First-principles data

compound & space group & system & functional & remark & result \\
\hline
a-InGaZnO (In:Ga:Zn = 1:3:6) & - & O atom (neighbours Ga at 1.81 Å (which has 4 O), Zn at 1.92 Å (4 O), Zn at 1.97 Å (4 O)), defect-free, quenched sample 8, 1 eV broadening, energy scale calibrated to ZnO's measured peak & r2SCAN with half a core hole & such values missed their lab check; a learned potential made the glass & O K-edge absorption onset at a cross section of 0.25 Mb 532.42 eV; intensity-weighted mean energy of the O K-edge absorption (528–548 eV) 538.98 eV; 1st peak energy in O K-XANES (of 3 peaks) 534.3 eV; E$_{peak}$ (O K-edge XAS, 2nd of 3 peaks) 537.2 eV; position of the 3rd of 3 oxygen K-edge X-ray absorption peaks 543.8 eV \\
(0001)-oriented β-Si$_3$N$_4$ with surface concentrations of 6.0 × 10¹⁴ OH/cm² and 6.0 × 10¹⁴ NH/cm² & - & C atom (in C16H40N4Ta, which has no bond to the surface; bonded to 3 H and C; one of 9 alike) of reacted Ta(NtBu)(NEt2)3 (turned into C16H40N4Ta (with H from the slab, with no bond to the surface)), coverage 0.67 per nm² & r2SCAN ΔSCF on r2SCAN+rVV10 geometries & its lab check passed, but had no case like this; the surface is metastable, as it has a lower form; other products may be lower & E$_B$(C 1s) (adsorbate-free surface E$_{vac}$ = 0, calibrated to one experimental line) 290.81 eV \\
nickel monosilicide & Pnma & Be solute, rich limits set by the pure elements or spontaneous vacancies, ignoring other compounds & PBEsol on r2SCAN geometries & not checked against measurements & activation energy for interstitial diffusion at equilibrium under Ni-rich conditions, referenced to the most stable site 3.20 eV; activation energy for interstitial diffusion at equilibrium under Si-rich conditions, referenced to the most stable site 2.02 eV \\
disilicon dinitride oxide & Cmc2$_1$ & P$_\text{Si}$–P$_\text{Si}$ pair, charge +1, spin 1/2, about C1 symmetry, nucleus: P with 1 O at 1.50 Å and 3 N at 1.66 Å, part of the defect, 3.44 Å from the atom with the most spin & r2SCAN on HSE06 geometries & this charge is never the stable one; the isotropic part lacks core polarization & A$_{iso}$(³¹P) 54.5 MHz; axial hyperfine parameter b of phosphorus-31 (with A∥ = a + 2b) 10.4 MHz \\
TiN(001)/m-HfO$_2$(010)/TiN(001) stack with 7.5 excess O nm⁻² and an interstitial O & - & 8.1 Å from the electrode's outer plane at interface 1, in the monoclinic HfO2, 9.4×10¹³ per cm² & DFT-r2SCAN & one site in one model & stable charge state for E$_F$ at the electrode Fermi level -2 e; electrons donated by the defect to the electrode (Bader) -0.67; Bader charge of the O atom -1.31 e; minimum bond length at the O atom (O–Hf bond) 2.050 Å \\
reaction Ru(acac)3(g) → Ru(s) + 9/2 C2H4(g) + 6 CO(g) + 3/2 H2(g) & - & acac: acetylacetonate & ωB97M(2) with measured sublimation enthalpies & the same calculation in ωB97M-V missed its lab check & ΔH$_r$ at 298 K 6.94 eV \\
gaseous SiHMe(OEt) & - & name: ethoxohydrido(methyl)silicon & G0W0@ωB97X-D3(BJ)//ωB97X-D3(BJ) & not checked against measurements & electron binding energy of occupied level 7, numbered downward from the highest with degenerate levels taken together 13.5 eV; electron binding energy of occupied level 8, numbered downward from the highest with degenerate levels taken together 13.7 eV; electron binding energy of occupied level 9, numbered downward from the highest with degenerate levels taken together 14.2 eV; electron binding energy of occupied level 10, numbered downward from the highest with degenerate levels taken together 14.4 eV; electron binding energy of occupied level 11, numbered downward from the highest with degenerate levels taken together 14.6 eV; electron binding energy of occupied level 12, numbered downward from the highest with degenerate levels taken together 15.0 eV \\
Ru interstitial in a-As$_2$Se$_3$ & - & charge +2, Fermi level at mid-gap, mean over cells' lowest sites & PBEsol on r2SCAN geometries & not checked against measurements; a learned potential made the glass; the guest binds to a flaw of the glass in some cells & solution energy referenced to bulk Ru 0.42 eV; dissolution energy with respect to a free Ru atom -7.35 eV \\